DFT results

Task: estimate the r2SCAN+rVV10 result for beta-gallium(II) sulfide.
Answer: mean longitudinal optical phonon energy ħω_LO 43 meV and ε_static (polaron model input) 8.0

Q: What does r2SCAN+rVV10 give for sulfur (S) (P3221)?
A: The mean longitudinal optical phonon energy ħω_LO is 24 meV and the ε_static (polaron model input) is 5.6.